Calculated properties

Crystal	Symmetry	Method	Result
Y4GeAs3	Pm-3m, No. 221	r2SCAN	band centre from the Fermi level (filled shells, As 4s) -10.02 eV; electrons per atom (filled shells, As 4p) 4.0; band centre from the Fermi level (filled shells, As 4p) -1.93 eV
Y4AsPTe2	P2/m, No. 10	r2SCAN+rVV10	band centre from the Fermi level (filled shells, P 3p) -3.41 eV; electrons per atom (filled shells, Te 5s) 1.6; band centre from the Fermi level (filled shells, Te 5s) -12.40 eV; electrons per atom (filled shells, Te 5p) 4.6; band centre from the Fermi level (filled shells, Te 5p) -4.01 eV
Cu2Cr3NbS8	Pmna, No. 53	r2SCAN	band centre from the Fermi level (filled shells, S 3p) -3.80 eV
Y6GaSe2S3	C2/m	r2SCAN	band centre from the Fermi level (filled shells, Se 4p) -4.84 eV; electrons per atom (filled shells, S 3p) 4.7; band centre from the Fermi level (filled shells, S 3p) -5.35 eV
ordered In3.5Ga0.5Bi	C2/c, No. 15	r2SCAN+rVV10	band centre from the Fermi level (filled shells, Ga 4p) -3.69 eV; electrons per atom (filled shells, Bi 6s) 1.7; band centre from the Fermi level (filled shells, Bi 6s) -10.67 eV; electrons per atom (filled shells, Bi 6p) 3.1; band centre from the Fermi level (filled shells, Bi 6p) -2.74 eV
Rb4LiCe3Se8	R-3m	r2SCAN+rVV10	band centre from the Fermi level (filled shells, Se 4p) -1.94 eV
La6Sb2PSe3	C2/m, No. 12	r2SCAN+rVV10	band centre from the Fermi level (filled shells, Sb 5p) -2.33 eV; electrons per atom (filled shells, P 3p) 3.8; band centre from the Fermi level (filled shells, P 3p) -2.67 eV; electrons per atom (filled shells, Se 4p) 4.5; band centre from the Fermi level (filled shells, Se 4p) -4.21 eV
Y6Bi3Sb2Se	C2/m	r2SCAN+rVV10	band centre from the Fermi level (filled shells, Sb 5s) -9.72 eV; electrons per atom (filled shells, Sb 5p) 3.9; band centre from the Fermi level (filled shells, Sb 5p) -2.84 eV; electrons per atom (filled shells, Se 4p) 4.7; band centre from the Fermi level (filled shells, Se 4p) -4.72 eV
Ac4SiS3	I4/mmm	r2SCAN+rVV10	band centre from the Fermi level (filled shells, S 3p) -4.49 eV
Au2InGaSe4	I-4, No. 82	r2SCAN+rVV10	band centre from the Fermi level (filled shells, Ga 4s) -7.89 eV; electrons per atom (filled shells, Ga 4p) 1.7; electrons per atom (filled shells, Se 4p) 4.5; band centre from the Fermi level (filled shells, Se 4p) -3.75 eV
GdNi2As2	I4/mmm	r2SCAN	band centre from the Fermi level (filled shells, As 4s) -12.47 eV; electrons per atom (filled shells, As 4p) 3.7; band centre from the Fermi level (filled shells, As 4p) -4.85 eV
Y2Nb4Ga3C3	C2/c	r2SCAN	band centre from the Fermi level (filled shells, Ga 4p) -2.95 eV; electrons per atom (filled shells, C 2p) 3.1; band centre from the Fermi level (filled shells, C 2p) -3.91 eV